Simulation summary

Q: What does optB88-vdW//r2SCAN+rVV10 give for an inhibitor layer of imidazole (bound by imidazole → imidazole*) on a-Al2O3 with an OH site density of 7.2 sites/nm² (cell footprint 1.11 nm²) (remark: r2SCAN+rVV10 missed its lab check on layers' densities and losses; one more molecule would fit; one patch of a glass that a learned potential made; the slab has a lower form)?
A: The ΔE_rxn per added molecule, 0.9 → 1.8 nm⁻² is -1.01 eV and the ΔE_rxn per added molecule, 1.8 → 2.7 nm⁻² is -0.64 eV.

Task: estimate the RPBE//r2SCAN+rVV10 result for an inhibitor layer of 1-octanethiol (bound by OctSH → C8H17S* + ½ H2) on bare W(110) (1.48 nm² cell) (remark: r2SCAN+rVV10 missed its lab check on layers' densities and losses).
Answer: ΔE_rxn per added molecule, 4 → 4.7 nm⁻² 0.17 eV, ΔE_rxn per added molecule, 4.7 → 5.4 nm⁻² 0.58 eV, ΔE_rxn per added molecule, 5.4 → 6.1 nm⁻² -0.31 eV and ΔE_rxn per added molecule, 6.1 → 6.7 nm⁻² 7.90 eV

Q: What does BEEF-vdW on rev-vdW-DF2 geometries give for an ordered monolayer of the carboxylic acid C7HF5O2 (R-COOH → RCOO* + ½ H2, R = pentafluorophenyl) on bare Cu(111) (remark: not checked against measurements; a small difference, which magnifies errors)?
A: The differential reaction energy per molecule from 2.60 to 3.04 molecules/nm² (negative = favorable) is -1.1 eV and the differential reaction energy per molecule from 3.04 to 3.64 molecules/nm² (negative = favorable) is -1.4 eV.

Q: What does optB88-vdW on rev-vdW-DF2 geometries give for an ordered monolayer of the amine C18H39N (R-NH2 → RNH2*, R = octadecyl) on TiO2(101) (anatase, clean surface) (remark: not checked against measurements; a small difference, which magnifies errors)?
A: The differential reaction energy per molecule from 2.58 to 3.45 molecules/nm² (negative = favorable) is -3.2 eV and the differential reaction energy per molecule from 3.45 to 5.17 molecules/nm² (negative = favorable) is -3.1 eV.

Task: estimate the r2SCAN+rVV10 result for an inhibitor layer of pyrrole (bound by pyrrole → C4H4N* + H*, opening a bond of the surface) on amorphous Si3N4 with surface densities of 4.3 NH2 and 4.3 NH per nm² (cell footprint 1.16 nm²) (remark: this method missed its lab check on layers' densities and losses; one patch of a glass that a learned potential made; sensitive to the site; the slab has a lower form; this layer may not form).
Answer: ΔE_rxn per added molecule, 0 → 0.9 nm⁻² -2.04 eV

Task: estimate the optB88-vdW//r2SCAN+rVV10 result for an inhibitor layer of imidazole (bound by imidazole + OH* → C3H3N2* + H2O) on amorphous HfO2 with 6.7 OH per nm² (1.19 nm² cell) (remark: r2SCAN+rVV10 missed its lab check on layers' densities and losses; one patch of a glass that a learned potential made; the full layer is unfavourable at 200 °C and 100 Pa).
Answer: ΔE_rxn per added molecule, 2.5 → 3.3 nm⁻² 0.42 eV and ΔE_rxn per added molecule, 3.3 → 4.2 nm⁻² 0.70 eV

Task: estimate the rev-vdW-DF2//r2SCAN+rVV10 result for an inhibitor layer of aniline (bound by aniline → C6H6N* + ½ H2) on bare (0001) face of ruthenium (cell footprint 1.57 nm²) (remark: r2SCAN+rVV10 missed its lab check on layers' densities and losses).
Answer: ΔE_rxn per added molecule, 0 → 0.6 nm⁻² -2.47 eV, ΔE_rxn per added molecule, 0.6 → 1.3 nm⁻² -2.41 eV, ΔE_rxn per added molecule, 1.3 → 1.9 nm⁻² -2.03 eV and ΔE_rxn per added molecule, 1.9 → 2.5 nm⁻² -0.66 eV

Q: What does optB88-vdW on rev-vdW-DF2 geometries give for an ordered monolayer of the sulfonic acid C12H26O3S (R-SO3H → RSO3* + H*, R = dodecyl, H* on a surface anion) on pristine (001) facet of monoclinic-phase WO3 (remark: not checked against measurements; a small difference, which magnifies errors; at one density or more, protons moved, so the layer isn't quite the equation's product)?
A: The differential reaction energy per molecule from 1.84 to 3.69 molecules/nm² (negative = favorable) is -3.0 eV.

Task: estimate the HSE06-D3(BJ)//r2SCAN+rVV10 result for an inhibitor layer of butanethiol (bound by BuSH + OH* → C4H9S* + H2O) on a-MoO3 surface (4.1 OH nm⁻²) representing the native oxide of molybdenum (cell footprint 1.46 nm²) (remark: r2SCAN+rVV10 missed its lab check on layers' densities and losses; one patch of a glass that a learned potential made; this layer may not form).
Answer: ΔE_rxn per added molecule, 0 → 0.7 nm⁻² -0.28 eV, ΔE_rxn per added molecule, 0.7 → 1.4 nm⁻² -0.41 eV, ΔE_rxn per added molecule, 1.4 → 2 nm⁻² -0.33 eV, ΔE_rxn per added molecule, 2 → 2.7 nm⁻² -0.15 eV and ΔE_rxn per added molecule, 2.7 → 3.4 nm⁻² -0.62 eV

Q: What does BEEF-vdW on rev-vdW-DF2 geometries give for an ordered monolayer of the thiol C18H38S (R-SH → RS* + ½ H2, R = octadecyl) on Pt(111) (clean surface) (remark: not checked against measurements; a small difference, which magnifies errors)?
A: The differential reaction energy per molecule from 3.75 to 4.28 molecules/nm² (negative = favorable) is -1.2 eV and the differential reaction energy per molecule from 4.28 to 5.00 molecules/nm² (negative = favorable) is 0.0 eV.

Q: What does optB88-vdW on rev-vdW-DF2 geometries give for an ordered monolayer of the phosphonic acid C8H19O3P (R-PO(OH)2 → RPO3H* + ½ H2, R = octyl) on Mo(110) (clean surface) (remark: not checked against measurements; a small difference, which magnifies errors)?
A: The differential reaction energy per molecule from 3.58 to 4.09 molecules/nm² (negative = favorable) is -4.2 eV and the differential reaction energy per molecule from 4.09 to 4.77 molecules/nm² (negative = favorable) is -4.5 eV.

Q: What does r2SCAN+rVV10 on rev-vdW-DF2 geometries give for an ordered monolayer of the silanetriol C8H20O3Si (O-H* + R-Si(OH)3 → O-Si(OH)2R* + H2O, R = octyl) on (101) face of α-cristobalite (SiO2) bearing 4.9 single silanol groups per square nanometre (remark: not checked against measurements; the silanes aren't cross-linked; a small difference, which magnifies errors)?
A: The differential reaction energy per molecule from 2.45 to 4.90 molecules/nm² (negative = favorable) is -1.2 eV.